A neutral germanium antisite on the nickel site in Pt₂Ni₂GeSi (space group P4mm, No. 99) (vs. pure elements, 24 atoms/cell) was studied in TM (remark: doubtful: it includes the strain energy of another functional's geometry), where its formation energy equals 3.18 eV.